{"formula": "CuMoO4", "sg": "Cmcm", "case": "neutral O interstitial, 36-atom cell", "xc": "DFT-r2SCAN", "theoretical largest eigenvalue gap in the neighborhood of the Fermi level [eV]": 1.225, "theoretical occupied-unoccupied gap [eV]": 0.692}
{"formula": "ordered Ge₀.₁₈₇₅Si₀.₈₁₂₅", "sg": "Pmm2, No. 25", "xc": "DFT-PBEsol", "unit-cell edge length a [Å]": 3.874, "unit-cell parameter b [Å]": 7.748, "unit cell dimension c [Å]": 10.92}
{"formula": "Li2BrI", "sg": "I-42d", "case": "(110) surface, 4.3 Å film", "xc": "HSEsol", "theoretical minimum direct energy gap [eV]": 5.922}
{"formula": "Sn₁₄SiC", "sg": "I-42m, No. 121", "xc": "PET-OMat-S (machine-learned potential)", "volume per atom [A^3/atom]": 32.4}